- thallium(I) fluoride-II: hybrid DFT (HSE06) average in-plane hole effective mass (HSE06) 1.55 m_e
- PbRe₂O₈ (lead perrhenate) in P3̄m1, No. 164: hybrid DFT (HSE06) average in-plane hole effective mass (HSE06) 1.97 m_e
- GeSeS in Pnna, No. 52, carriers: holes: hybrid DFT (HSE06) average in-plane hole effective mass (HSE06) 0.71 m_e